[r2SCAN meta-GGA] K₄PaO₅ in No. 2: O 2p orbital occupancy per atom = 4.8, barycentre of the filled part of the O 2p band referenced to the valence band edge E_v = -1.38 eV
[r2SCAN meta-GGA] BaMgIrZn₂ in No. 123: Ba 5p orbital occupancy per atom = 6.0, occupied Ba 5p band centre relative to E_F = -14.21 eV, Ir 5d orbital occupancy per atom = 8.8, occupied Ir 5d band centre relative to E_F = -2.33 eV, Zn 3d orbital occupancy per atom = 10, occupied Zn 3d band centre relative to E_F = -6.84 eV
[r2SCAN+rVV10] BaAgAuSiTe₄ in No. 5: Si 3p orbital occupancy per atom = 2.5, Te 5s orbital occupancy per atom = 1.8, barycentre of the filled part of the Te 5s band referenced to the valence band edge E_v = -11.71 eV, Te 5p orbital occupancy per atom = 4.6, barycentre of the filled part of the Te 5p band referenced to the valence band edge E_v = -3.19 eV
[r2SCAN meta-GGA] La₂MnSi₂ in No. 12: Si 3p orbital occupancy per atom = 3.1, occupied Si 3p band centre relative to E_F = -2.22 eV
[r2SCAN+rVV10] C₉H₉Br₃ in No. 2: C 2p orbital occupancy per atom = 3.1, H 1s orbital occupancy per atom = 0.7, barycentre of the filled part of the H 1s band referenced to the valence band edge E_v = -4.97 eV, Br 4p orbital occupancy per atom = 5.1, barycentre of the filled part of the Br 4p band referenced to the valence band edge E_v = -2.39 eV
[r2SCAN meta-GGA] CrRh₄CuGa₂ in No. 123: Ga 4s orbital occupancy per atom = 1.2, occupied Ga 4s band centre relative to E_F = -7.29 eV, Ga 4p orbital occupancy per atom = 2.2, occupied Ga 4p band centre relative to E_F = -3.97 eV
[r2SCAN meta-GGA] Nb₆FeIn in No. 200: In 5p orbital occupancy per atom = 2.3, occupied In 5p band centre relative to E_F = -2.76 eV
[r2SCAN+rVV10] LuGaSe2 in R-3m: Se 4p orbital occupancy per atom = 4.6, barycentre of the filled part of the Se 4p band referenced to the valence band edge E_v = -3.80 eV
[r2SCAN meta-GGA] Fe2MnGe in Fm-3m: Fe 3d orbital occupancy per atom = 6.9, occupied Fe 3d band centre relative to E_F = -2.57 eV, Mn 3d orbital occupancy per atom = 5.8, occupied Mn 3d band centre relative to E_F = -2.62 eV, Ge 4s orbital occupancy per atom = 1.4, occupied Ge 4s band centre relative to E_F = -10.18 eV
[r2SCAN+rVV10] C₆H₄IN₃ in No. 14: I 5p orbital occupancy per atom = 4.8, barycentre of the filled part of the I 5p band referenced to the valence band edge E_v = -1.92 eV
[r2SCAN meta-GGA] BaCa₂Zn in No. 139: Ba 5p orbital occupancy per atom = 6.0, occupied Ba 5p band centre relative to E_F = -13.91 eV, Zn 3d orbital occupancy per atom = 10, occupied Zn 3d band centre relative to E_F = -7.13 eV
[r2SCAN meta-GGA] Rb₂TeF₈ in No. 44: Rb 4p orbital occupancy per atom = 6.0, barycentre of the filled part of the Rb 4p band referenced to the valence band edge E_v = -6.82 eV, Te 5s orbital occupancy per atom = 0.8, barycentre of the filled part of the Te 5s band referenced to the valence band edge E_v = -9.51 eV, Te 5p orbital occupancy per atom = 1.1, barycentre of the filled part of the Te 5p band referenced to the valence band edge E_v = -5.02 eV